Calculated properties

zirconium silicon sulfide [P4/nmm]
functional: r2SCAN
elastic constant C44: 91.47 GPa
Poisson's ratio (Hill average): 0.226
longitudinal speed of sound in a polycrystal: 7.110 km/s
transverse speed of sound in a polycrystal: 4.231 km/s
elastic Debye temperature: 541.3 K

SrPb2SnO [P4/mmm]
functional: MACE-MPA-0 (machine-learned potential)
elastic constant C44: 20.61 GPa
Poisson's ratio (Hill average): 0.319
longitudinal speed of sound in a polycrystal: 3.185 km/s
transverse speed of sound in a polycrystal: 1.642 km/s
elastic Debye temperature: 185.1 K

LaPtAs [P-6m2]
functional: MACE-MPA-0 (machine-learned potential)
elastic constant C44: 33.17 GPa
Poisson's ratio (Hill average): 0.322
longitudinal speed of sound in a polycrystal: 3.897 km/s
transverse speed of sound in a polycrystal: 1.998 km/s
elastic Debye temperature: 234.7 K

TiTaMoRu3 [P3m1]
functional: PET-MAD-S 1.6 (machine-learned potential)
remark: doubtful: the cell is unstable against strain in DFT
elastic constant C44: 26.10 GPa
Poisson's ratio (Hill average): 0.419
longitudinal speed of sound in a polycrystal: 4.504 km/s
transverse speed of sound in a polycrystal: 1.677 km/s
elastic Debye temperature: 229.4 K

SnPbSi [P3m1]
functional: SevenNet-l3i5 (machine-learned potential)
remark: doubtful: it relaxed to a cell whose proportions differ from the given one's by over 8%
elastic constant C44: 8.91 GPa
Poisson's ratio (Hill average): 0.373
longitudinal speed of sound in a polycrystal: 2.994 km/s
transverse speed of sound in a polycrystal: 1.346 km/s
elastic Debye temperature: 140.5 K

B6Ge [R-3m]
functional: HISS
elastic constant C44: 64.26 GPa
Poisson's ratio (Hill average): 0.246
longitudinal speed of sound in a polycrystal: 9.649 km/s
transverse speed of sound in a polycrystal: 5.603 km/s
elastic Debye temperature: 877.8 K

CdAg2ZrS4 [I-4]
functional: PET-OMat-S (machine-learned potential)
elastic constant C44: 13.18 GPa
Poisson's ratio (Hill average): 0.409
longitudinal speed of sound in a polycrystal: 3.797 km/s
transverse speed of sound in a polycrystal: 1.490 km/s
elastic Debye temperature: 171.7 K

BaIn2P2 [R-3m]
functional: PET-OMat-S+D3(BJ) (machine-learned potential)
elastic constant C44: 32.47 GPa
Poisson's ratio (Hill average): 0.249
longitudinal speed of sound in a polycrystal: 4.266 km/s
transverse speed of sound in a polycrystal: 2.467 km/s
elastic Debye temperature: 269.5 K